{"compound": "Sr2ZrMnO6", "space_group": "P4/mmm", "method": "optB86b-vdW+U", "remark": "not the ground state", "largest local magnetic moment (spin contribution) [Bohr magnetons]": 3.243}